Crystal  Space group  Functional  Result  observed
Bi1 Li1 Nd1  Pnma  r²SCAN+rVV10  density 7.82 g cm⁻³; decomposition energy ΔE_d (compound minus competing phases) 6 meV atom⁻¹; D(E_F) 0.13 per eV per atom  -
Cd1 Gd1 Pd1  P6̄2m  r²SCAN  density 9.48 g cm⁻³; decomposition energy ΔE_d (compound minus competing phases) -8 meV atom⁻¹; cohesion energy 3.75 eV/atom; D(E_F) 0.60 per eV per atom  -
Ba3 O7 Zr2  I4/mmm  r²SCAN+rVV10  density 6.14 g cm⁻³; decomposition energy ΔE_d (compound minus competing phases) -1 meV atom⁻¹; cohesion energy 6.76 eV/atom  -
CaZn7O8  Cm  HSE06  density 5.18 g cm⁻³; decomposition energy ΔE_d (compound minus competing phases) 42 meV atom⁻¹  -
Mg1 N5 Zr4  I4/m  LDA  density 6.75 g cm⁻³; decomposition energy ΔE_d (compound minus competing phases) 8 meV atom⁻¹; D(E_F) 0.21 per eV per atom  -
Bi1 O6 Y3  R3̄  r²SCAN  density 6.11 g cm⁻³; decomposition energy ΔE_d (compound minus competing phases) 90 meV atom⁻¹; cohesion energy 6.31 eV/atom  -
Au1 Ge1 Lu1  P6₃mc  r²SCAN  density 12.35 g cm⁻³; decomposition energy ΔE_d (compound minus competing phases) -66 meV atom⁻¹; cohesion energy 4.70 eV/atom; D(E_F) 0.11 per eV per atom  -
Au1 Dy2 Zn16  R3m  r²SCAN  density 8.82 g cm⁻³; decomposition energy ΔE_d (compound minus competing phases) -3 meV atom⁻¹; D(E_F) 0.26 per eV per atom  -
Ca1 Pt1 Sb1  F4̄3m  r²SCAN+rVV10  density 8.32 g cm⁻³; decomposition energy ΔE_d (compound minus competing phases) 142 meV atom⁻¹; cohesion energy 4.65 eV/atom; D(E_F) 0.67 per eV per atom  -
Tl2HgSiTe4  I-42m  r²SCAN+rVV10  density 7.58 g cm⁻³; decomposition energy ΔE_d (compound minus competing phases) -19 meV atom⁻¹; cohesion energy 2.79 eV/atom  density 7.687 g/cm³ (tetragonal, X-ray density)
Bi1 Pd5 Se1  P4/mmm  r²SCAN  density 11.13 g cm⁻³; decomposition energy ΔE_d (compound minus competing phases) 46 meV atom⁻¹; cohesion energy 3.82 eV/atom; D(E_F) 0.58 per eV per atom  -
As2 La1 Ni4  P4₂/mnm  r²SCAN  density 8.36 g cm⁻³; decomposition energy ΔE_d (compound minus competing phases) 91 meV atom⁻¹; cohesion energy 4.62 eV/atom; D(E_F) 0.82 per eV per atom  -
Dy2MnSbO7  Imma  r²SCAN+U  density 7.63 g cm⁻³; decomposition energy ΔE_d (compound minus competing phases) 9 meV atom⁻¹  -
V5B6  Cmmm  r²SCAN  density 5.59 g cm⁻³; decomposition energy ΔE_d (compound minus competing phases) 4 meV atom⁻¹; cohesion energy 6.39 eV/atom; D(E_F) 0.34 per eV per atom  -
B6 Co23  Fm3̄m  r²SCAN  density 8.45 g cm⁻³; decomposition energy ΔE_d (compound minus competing phases) 38 meV atom⁻¹; cohesion energy 5.11 eV/atom; D(E_F) 0.78 per eV per atom  -
La2 Na1 O6 Ru1  P2₁/c  r²SCAN  density 6.20 g cm⁻³; decomposition energy ΔE_d (compound minus competing phases) -39 meV atom⁻¹; cohesion energy 5.87 eV/atom  -